Crystal & System & Method & Remark & Result \\
\hline
CF$_{4}$ adsorbate on a fluorinated m-HfO$_{2}$($\bar{1}$11) slab, 18.3 F atoms/nm² & coverage 0.76 per nm², intact & r2SCAN+rVV10 & the surface is metastable, as it has a lower form & surface distortion energy 0.02 eV; energy cost of distorting the adsorbate from its free geometry to its adsorbed geometry 0.01 eV; adsorbate-slab interaction energy, excluding deformation energies -0.34 eV; ΔE$_{c}$,nl on adsorption (nonlocal dispersion term) -0.21 eV; change in zero-point vibrational energy on adsorption 0.02 eV; highest harmonic ν̃ of the adsorbate 1261 cm-1 \\
AlMe3 adsorbed on bare amorphous InGaZnO4 & coverage 0.86 per nm², intact & r2SCAN+rVV10 & one small patch, and a learned potential made the glass; at best metastable, as a reacted form is lower in r2SCAN+rVV10 & surface distortion energy 0.59 eV; energy cost of distorting the adsorbate from its free geometry to its adsorbed geometry 1.26 eV; adsorbate-slab interaction energy, excluding deformation energies -4.35 eV; ΔE$_{c}$,nl on adsorption (nonlocal dispersion term) -0.35 eV \\
atomic H adsorbed on chlorinated rutile TiO2(110), with 2.6 terminal Cl and 2.6 bridging Cl per nm² & coverage 0.87 per nm² & r2SCAN+rVV10 & a self-trapped state could be lower; the gap nearly closes, so it's sensitive to the cell and method & surface distortion energy 1.43 eV; adsorbate-slab interaction energy, excluding deformation energies -4.24 eV; ΔE$_{c}$,nl on adsorption (nonlocal dispersion term) -0.04 eV; change in zero-point vibrational energy on adsorption 0.30 eV; highest harmonic ν̃ of the adsorbate 3431 cm-1 \\
PH2(tBu) adsorbed on α-cristobalite SiO2(101) with 4.9 single silanols per nm² & coverage 0.61 per nm², intact & r2SCAN+rVV10 & - & surface distortion energy 0.14 eV; energy cost of distorting the adsorbate from its free geometry to its adsorbed geometry 0.02 eV; adsorbate-slab interaction energy, excluding deformation energies -0.76 eV; ΔE$_{c}$,nl on adsorption (nonlocal dispersion term) -0.26 eV \\
SiH3(NMe2) adsorbed on Si0.5Ge0.5(100), with OH on each dimer's Si and H on its Ge, on alternate sides of the row & coverage 0.82 per nm², intact & r2SCAN+rVV10 & one random arrangement of the alloy & surface distortion energy 0.13 eV; energy cost of distorting the adsorbate from its free geometry to its adsorbed geometry 0.10 eV; adsorbate-slab interaction energy, excluding deformation energies -0.92 eV; ΔE$_{c}$,nl on adsorption (nonlocal dispersion term) -0.29 eV \\
2,2,6,6-tetramethyl-3,5-heptanedione (enol) adsorbed on bare β-Mo2N(001) & coverage 0.69 per nm², intact & r2SCAN+rVV10 & the surface is metastable, as it has a lower form & surface distortion energy 0.84 eV; energy cost of distorting the adsorbate from its free geometry to its adsorbed geometry 3.37 eV; adsorbate-slab interaction energy, excluding deformation energies -7.46 eV; ΔE$_{c}$,nl on adsorption (nonlocal dispersion term) -1.18 eV \\
1,3-cyclohexadiene adsorbed on bare Cu(111) & coverage 1.14 per nm², intact & r2SCAN+rVV10 & - & surface distortion energy 0.18 eV; energy cost of distorting the adsorbate from its free geometry to its adsorbed geometry 0.67 eV; adsorbate-slab interaction energy, excluding deformation energies -1.85 eV; ΔE$_{c}$,nl on adsorption (nonlocal dispersion term) -0.59 eV \\
CF$_{2}$ on NH-terminated TiN(111), with 1 ML NH in the next-layer N sites & coverage 1.08 per nm², intact & r2SCAN+rVV10 & an idealized termination; at best metastable, as a reacted form is lower in r2SCAN+rVV10 & surface distortion energy 1.35 eV; energy cost of distorting the adsorbate from its free geometry to its adsorbed geometry 0.32 eV; adsorbate-slab interaction energy, excluding deformation energies -3.10 eV; ΔE$_{c}$,nl on adsorption (nonlocal dispersion term) -0.23 eV; change in zero-point vibrational energy on adsorption 0.11 eV; highest harmonic ν̃ of the adsorbate 1190 cm-1 \\
CO adsorbed on hydroxylated β-Ga2O3(010), with 5.8 terminal OH and 5.8 bridging OH per nm² & coverage 0.73 per nm², intact & r2SCAN+rVV10 & - & surface distortion energy 0.07 eV; energy cost of distorting the adsorbate from its free geometry to its adsorbed geometry 0.00 eV; adsorbate-slab interaction energy, excluding deformation energies -0.41 eV; ΔE$_{c}$,nl on adsorption (nonlocal dispersion term) -0.16 eV; change in zero-point vibrational energy on adsorption 0.05 eV; highest harmonic ν̃ of the adsorbate 2200 cm-1 \\
SiH$_{2}$Cl$_{2}$ adsorbed on the Mo(110)(2×1)-O surface with O in threefold hollows at 1/2 ML & coverage 0.89 per nm², intact & r2SCAN+rVV10 & at best metastable, as a reacted form is lower in r2SCAN+rVV10 & surface distortion energy 0.01 eV; energy cost of distorting the adsorbate from its free geometry to its adsorbed geometry 0.01 eV; adsorbate-slab interaction energy, excluding deformation energies -0.59 eV; ΔE$_{c}$,nl on adsorption (nonlocal dispersion term) -0.38 eV; change in zero-point vibrational energy on adsorption 0.01 eV; highest harmonic ν̃ of the adsorbate 2310 cm-1 \\
SiH$_{2}$ adsorbed on silicon (100)-(2×1) with one OH and one H on every dimer, the OH groups lined up on the same side of the row & coverage 0.85 per nm², intact & r2SCAN+rVV10 & at best metastable, as a reacted form is lower in r2SCAN+rVV10 & surface distortion energy 0.25 eV; energy cost of distorting the adsorbate from its free geometry to its adsorbed geometry 0.04 eV; adsorbate-slab interaction energy, excluding deformation energies -1.86 eV; ΔE$_{c}$,nl on adsorption (nonlocal dispersion term) -0.14 eV; change in zero-point vibrational energy on adsorption 0.14 eV; highest harmonic ν̃ of the adsorbate 2086 cm-1 \\
Br adatom on hydroxylated monoclinic ZrO$_{2}$($\bar{1}$11) with 4.5 bridging OH per nm² & coverage 0.75 per nm² & r2SCAN+rVV10 & - & surface distortion energy 0.34 eV; adsorbate-slab interaction energy, excluding deformation energies -1.55 eV; ΔE$_{c}$,nl on adsorption (nonlocal dispersion term) -0.20 eV; change in zero-point vibrational energy on adsorption 0.02 eV; highest harmonic ν̃ of the adsorbate 127 cm-1 \\
atomic N adsorbed on bare bixbyite Y2O3(111) & coverage 0.52 per nm² & r2SCAN+rVV10 & - & surface distortion energy 0.42 eV; adsorbate-slab interaction energy, excluding deformation energies -2.36 eV; ΔE$_{c}$,nl on adsorption (nonlocal dispersion term) -0.09 eV; change in zero-point vibrational energy on adsorption 0.08 eV; highest harmonic ν̃ of the adsorbate 921 cm-1 \\
TaF5 adsorbed on fluorinated α-Al2O3(0001), with 15.3 bridging F per nm² & coverage 0.73 per nm², intact & r2SCAN+rVV10 & - & surface distortion energy 0.05 eV; energy cost of distorting the adsorbate from its free geometry to its adsorbed geometry 0.12 eV; adsorbate-slab interaction energy, excluding deformation energies -0.54 eV; ΔE$_{c}$,nl on adsorption (nonlocal dispersion term) -0.27 eV; change in zero-point vibrational energy on adsorption 0.02 eV; highest harmonic ν̃ of the adsorbate 741 cm-1 \\
octafluorocyclobutane adsorbed on bare Ru(0001) & coverage 0.99 per nm², intact & r2SCAN+rVV10 & - & surface distortion energy 0.00 eV; energy cost of distorting the adsorbate from its free geometry to its adsorbed geometry 0.01 eV; adsorbate-slab interaction energy, excluding deformation energies -0.45 eV; ΔE$_{c}$,nl on adsorption (nonlocal dispersion term) -0.38 eV \\
1,3-dimethylimidazol-2-ylidene adsorbed on diamond(100)-(2×1), with one H on each dimer atom & coverage 0.99 per nm², intact & r2SCAN+rVV10 & - & surface distortion energy 0.00 eV; energy cost of distorting the adsorbate from its free geometry to its adsorbed geometry 0.00 eV; adsorbate-slab interaction energy, excluding deformation energies -0.52 eV; ΔE$_{c}$,nl on adsorption (nonlocal dispersion term) -0.39 eV \\
AlMe2Cl adsorbed on bare tetragonal SrTiO3(001), TiO2-ended & coverage 0.83 per nm², intact & r2SCAN+rVV10 & partly dissociated, with a bond stretched by over 18%; the real surface's reconstruction is left out; at best metastable, as a reacted form is lower in r2SCAN+rVV10 & surface distortion energy 2.36 eV; energy cost of distorting the adsorbate from its free geometry to its adsorbed geometry 3.40 eV; adsorbate-slab interaction energy, excluding deformation energies -8.61 eV; ΔE$_{c}$,nl on adsorption (nonlocal dispersion term) -0.50 eV \\
fluorine adatom on the clean RuAl (110) surface & coverage 1.00 per nm² & r2SCAN+rVV10 & - & surface distortion energy 0.18 eV; adsorbate-slab interaction energy, excluding deformation energies -4.81 eV; ΔE$_{c}$,nl on adsorption (nonlocal dispersion term) -0.08 eV; change in zero-point vibrational energy on adsorption 0.04 eV; highest harmonic ν̃ of the adsorbate 605 cm-1 \\
SiH(NMe2)3 adsorbed on amorphous Si3N4 with 4.3 NH2 and 4.3 NH per nm² & coverage 0.86 per nm², intact & r2SCAN+rVV10 & one small patch, and a learned potential made the glass; the surface is metastable, as it has a lower form & surface distortion energy 0.01 eV; energy cost of distorting the adsorbate from its free geometry to its adsorbed geometry 0.01 eV; adsorbate-slab interaction energy, excluding deformation energies -0.80 eV; ΔE$_{c}$,nl on adsorption (nonlocal dispersion term) -0.56 eV \\
SiMe3Cl adsorbed on bare rutile SnO2(110) & coverage 0.78 per nm², intact & r2SCAN+rVV10 & at best metastable, as a reacted form is lower in r2SCAN+rVV10 & surface distortion energy 0.12 eV; energy cost of distorting the adsorbate from its free geometry to its adsorbed geometry 0.13 eV; adsorbate-slab interaction energy, excluding deformation energies -1.55 eV; ΔE$_{c}$,nl on adsorption (nonlocal dispersion term) -0.46 eV \\
HF on hydroxylated wz-ZnO(0001) with 5.6 nm⁻² bridging OH & coverage 0.92 per nm², intact & r2SCAN+rVV10 & the slab has an unscreened polarization field; at best metastable, as a reacted form is lower in r2SCAN+rVV10 & surface distortion energy 0.14 eV; energy cost of distorting the adsorbate from its free geometry to its adsorbed geometry 0.11 eV; adsorbate-slab interaction energy, excluding deformation energies -0.82 eV; ΔE$_{c}$,nl on adsorption (nonlocal dispersion term) -0.10 eV; change in zero-point vibrational energy on adsorption 0.06 eV; highest harmonic ν̃ of the adsorbate 2748 cm-1 \\
H$_{2}$S on suspended monolayer hexagonal BN & coverage 0.74 per nm², intact & r2SCAN+rVV10 & - & surface distortion energy 0.00 eV; energy cost of distorting the adsorbate from its free geometry to its adsorbed geometry 0.00 eV; adsorbate-slab interaction energy, excluding deformation energies -0.17 eV; ΔE$_{c}$,nl on adsorption (nonlocal dispersion term) -0.10 eV; change in zero-point vibrational energy on adsorption 0.03 eV; highest harmonic ν̃ of the adsorbate 2700 cm-1 \\
F adatom on Cl-terminated Ge(111) (one Cl per top-layer Ge atom) & coverage 0.80 per nm² & r2SCAN+rVV10 & the gap nearly closes, so it's sensitive to the cell and method & surface distortion energy 1.19 eV; adsorbate-slab interaction energy, excluding deformation energies -3.79 eV; ΔE$_{c}$,nl on adsorption (nonlocal dispersion term) -0.11 eV; change in zero-point vibrational energy on adsorption 0.06 eV; highest harmonic ν̃ of the adsorbate 553 cm-1 \\
SiCl$_{4}$/cubic TaN(100) adsorption system (bare surface, distorted) & coverage 0.65 per nm², intact & r2SCAN+rVV10 & partly dissociated, with a bond stretched by over 18%; the thin slab distorts; the surface is metastable, as it has a lower form; at best metastable, as a reacted form is lower in r2SCAN+rVV10 & surface distortion energy 0.80 eV; energy cost of distorting the adsorbate from its free geometry to its adsorbed geometry 5.50 eV; adsorbate-slab interaction energy, excluding deformation energies -9.29 eV; ΔE$_{c}$,nl on adsorption (nonlocal dispersion term) -0.64 eV; change in zero-point vibrational energy on adsorption -0.01 eV; highest harmonic ν̃ of the adsorbate 519 cm-1 \\